Computed values

Compound  Case  Theory  Remark  Wave number (harmonic) [cm-1]
otherwise H-passivated Si(001)-(2×1) surface  gain peak (mostly the antisymmetric Si-H stretch of SiH3 bonded to Ge) in the infrared difference spectrum (after less before, reacting groups only, field normal to the surface, 20 cm-1 line width) of the step Si2H6(g) → SiH3* + SiH3* (at neighbouring atoms of two dimers in one row (bare Ge and bare Ge)), 2.4 nm² supercell  r2SCAN+rVV10  the product may have lower forms  2218